compound & case & functional & remark & result \\
\hline
CHOH/Ir(111) & - & rev-vdW-DF2 & - & Bader charge on the adsorbate (net) 0.13 e; Δφ on adsorption at 1.03 nm² per adsorbate -0.38 eV; highest-frequency harmonic mode of the adsorbate 3258 cm-1 \\
CH₂OH adsorbate on γ-phase TiAl(110) with Al termination & - & rev-vdW-DF2 & - & Bader charge on the adsorbate (net) -0.86 e; Δφ on adsorption at 1.37 nm² per adsorbate -0.41 eV; highest-frequency harmonic mode of the adsorbate 3604 cm-1 \\
H₂O₂ adsorbed on a bare TiSi₂ (C54) (001) slab & coverage 0.64 per nm², intact & r²SCAN+rVV10 & the thin slab distorts; the surface is metastable, as it has a lower form; at best metastable, as a reacted form is lower in r2SCAN+rVV10 & Bader charge on the adsorbate (net, positive for electron loss) -0.13 e; Φ(with adsorbate) − Φ(without adsorbate) 0.08 eV \\
Ta((CH3)3CNH)(NH) adsorbed on N-terminated ε-TaN(10-11) & - & rev-vdW-DF2 & - & Bader charge on the adsorbate (net) -0.41 e; Δφ on adsorption at 1.12 nm² per adsorbate -0.88 eV; highest-frequency harmonic mode of the adsorbate 3347 cm-1 \\
C2H6 adsorbed on fluorinated α-Al2O3(0001), with 15.3 bridging F per nm² & coverage 0.73 per nm², intact & r²SCAN+rVV10 & - & Bader charge on the adsorbate (net, positive for electron loss) 0.01 e; adsorption-induced change in vacuum level, ΔE_vac -0.01 eV \\
NH₃/RuAl(110), clean surface & coverage 1.00 per nm², intact & r²SCAN+rVV10 & - & Bader charge on the adsorbate (net, positive for electron loss) 0.12 e; Φ(with adsorbate) − Φ(without adsorbate) -0.90 eV \\
O₂ adsorbate on a clean NiSi(010) substrate, space group Pnma (No. 62, standard setting), b shortest & coverage 0.89 per nm², intact & r²SCAN+rVV10 & the thin slab distorts; the surface is metastable, as it has a lower form; at best metastable, as a reacted form is lower in r2SCAN+rVV10 & Bader charge on the adsorbate (net, positive for electron loss) -1.68 e; Φ(with adsorbate) − Φ(without adsorbate) 0.44 eV; modulus of the adsorbate's Hirshfeld-projected spin magnetic moment 0.00 μB \\
HNEt2 adsorbed on hydroxylated monoclinic ZrO2(-111), with 4.5 bridging OH per nm² & coverage 0.75 per nm², intact & r²SCAN+rVV10 & - & Bader charge on the adsorbate (net, positive for electron loss) 0.05 e; adsorption-induced change in vacuum level, ΔE_vac -0.46 eV \\
atomic O adsorbed on Si0.5Ge0.5(100)-(2×1), with one H on each dimer atom & coverage 0.82 per nm² & r²SCAN+rVV10 & one random arrangement of the alloy; a bond of the surface opens & Bader charge on the adsorbate (net, positive for electron loss) -1.70 e; adsorption-induced change in vacuum level, ΔE_vac 0.04 eV; modulus of the adsorbate's Hirshfeld-projected spin magnetic moment 0.00 μB \\
W(CO)₆/TiN(100), clean surface & coverage 0.86 per nm², intact & r²SCAN+rVV10 & - & Bader charge on the adsorbate (net, positive for electron loss) -1.32 e; Φ(with adsorbate) − Φ(without adsorbate) 1.07 eV \\
CH₂CC adsorbed on the Al-terminated Al₃Ti(110) surface & - & rev-vdW-DF2 & - & Bader charge on the adsorbate (net) -2.65 e; Δφ on adsorption at 1.4 nm² per adsorbate -0.11 eV; highest-frequency harmonic mode of the adsorbate 3037 cm-1 \\
Mo(CO)₆ adsorbate on hydroxylated monoclinic HfO₂(1̄11) with surface densities of 2.3 nm⁻² terminal OH, 2.3 nm⁻² bridging OH and 2.3 nm⁻² H₂O & coverage 0.76 per nm², intact & r²SCAN+rVV10 & - & Bader charge on the adsorbate (net, positive for electron loss) -0.01 e; adsorption-induced change in vacuum level, ΔE_vac -0.30 eV \\
MoF adsorbed on Mo(110) precovered with 7.1 N per nm² & 1.12 nm² cell & rev-vdW-DF2 & - & Bader charge on the adsorbate (net) 0.82 e; change in surface work function after adsorption -0.04 eV; highest-frequency harmonic mode of the adsorbate 647 cm-1 \\
AlH₂(N(CH₃)₃) on Pt(111) & - & rev-vdW-DF2 & a pose with a barely broken bond is lower; some starts fell apart, so it may be short-lived & Bader charge on the adsorbate (net) 0.75 e; Δφ on adsorption at 1.29 nm² per adsorbate -2.42 eV; highest-frequency harmonic mode of the adsorbate 3050 cm-1 \\
SiCl₄/anatase-TiO₂(001), clean surface & coverage 0.78 per nm², intact & r²SCAN+rVV10 & the real surface's reconstruction is left out; at best metastable, as a reacted form is lower in r2SCAN+rVV10 & Bader charge on the adsorbate (net, positive for electron loss) 0.14 e; adsorption-induced change in vacuum level, ΔE_vac 0.73 eV \\
CCHCC/Cu(111) & - & rev-vdW-DF2 & - & Bader charge on the adsorbate (net) -1.08 e; Δφ on adsorption at 0.9 nm² per adsorbate -0.17 eV; highest-frequency harmonic mode of the adsorbate 3003 cm-1 \\
MoH2(cyclo[CCHCHCHCH])Cp adsorbed on Si-terminated tetragonal MoSi2(112) & - & rev-vdW-DF2 & - & Bader charge on the adsorbate (net) -1.61 e; Δφ on adsorption at 1.65 nm² per adsorbate -0.58 eV; highest-frequency harmonic mode of the adsorbate 3145 cm-1 \\
Ir(EtCp)(cod) adsorbed on Al/Ir-terminated IrAl(110) precovered with 4.5 Al per nm² & 1.79 nm² cell, cod: 1,5-cyclooctadiene & rev-vdW-DF2 & - & Bader charge on the adsorbate (net) -2.08 e; change in surface work function after adsorption -0.45 eV; highest-frequency harmonic mode of the adsorbate 3104 cm-1 \\
CH₃NHC/Ru(101̄1) & - & rev-vdW-DF2 & - & Bader charge on the adsorbate (net) -0.43 e; Δφ on adsorption at 0.93 nm² per adsorbate -0.90 eV; highest-frequency harmonic mode of the adsorbate 3372 cm-1 \\
ZrCl₄ adsorbed on the hydroxylated (010) surface of β-Ga₂O₃ bearing 5.8 terminal OH/nm² and 5.8 bridging OH/nm² & coverage 0.73 per nm², intact & r²SCAN+rVV10 & partly dissociated, with a bond stretched by over 18%; at best metastable, as a reacted form is lower in r2SCAN+rVV10 & Bader charge on the adsorbate (net, positive for electron loss) -0.05 e; adsorption-induced change in vacuum level, ΔE_vac 1.15 eV \\
Zn(acac) adsorbed on Ni(111) & acac: acetylacetonate & rev-vdW-DF2 & - & Bader charge on the adsorbate (net) 0.07 e; Δφ on adsorption at 0.85 nm² per adsorbate -1.38 eV; highest-frequency harmonic mode of the adsorbate 3111 cm-1 \\
CH₃C(O)CHC(CH₂)O on the (111) surface of rhodium precovered with 15.9 silicon atoms per nm² & 1.57 nm² cell & rev-vdW-DF2 & - & Bader charge on the adsorbate (net) -2.64 e; change in surface work function after adsorption -0.48 eV; highest-frequency harmonic mode of the adsorbate 3168 cm-1 \\
SiMe3(NMe2) adsorbed on a free sheet of graphene & coverage 0.77 per nm², intact & r²SCAN+rVV10 & - & Bader charge on the adsorbate (net, positive for electron loss) 0.00 e; Φ(with adsorbate) − Φ(without adsorbate) -0.08 eV \\
(benzene)(1,3-cyclohexadiene)ruthenium adsorbed on amorphous SiO2 with 2.1 OSiMe3 and 2.1 OH per nm² & coverage 0.69 per nm², intact & r²SCAN+rVV10 & one small patch, and a learned potential made the glass; the surface is metastable, as it has a lower form & Bader charge on the adsorbate (net, positive for electron loss) 0.01 e; adsorption-induced change in vacuum level, ΔE_vac 0.16 eV \\